DFT results

Li$_{2}$Ce$_{2}$O$_{2}$TeS (space group No. 74) was studied in PBEsol, where its net moment equals 0.25 μB/atom.

hcp Mg (space group P63/mmc) (+1% biaxial strain in the (0001) plane) was studied in r2SCAN (remark: doubtful), where its density of states within about 0.2 eV of the Fermi level equals 0.345 states/eV per atom.

Within LAK, Mo$_{2}$WO$_{8}$ (space group No. 164) is found to have a density of states within about 0.4 eV of the Fermi level of 0.276 states/eV per atom.

Within optPBE-vdW, Cu4Ag3In3Sn2 (space group R3m) is found to have a computed band gap of 0.00 eV.

Sc$_{4}$P$_{2}$Se$_{3}$ (space group No. 12) was studied in SevenNet-0 (machine-learned potential), where its lowest optical phonon at the zone centre (negative if imaginary) equals 83.35 cm⁻¹.

Within PBEsol, Au7Ni2 (space group P-31m) (-1% uniaxial strain along [1-100]) is found to have a volume of 15.6 Å³/atom.

Within HSE06, La2TeS (space group R-3m) is found to have a volume of 29.3 Å³/atom.

Within r2SCAN, CrNbZrC (space group No. 187) is found to have an energy of formation of -0.04 eV/atom.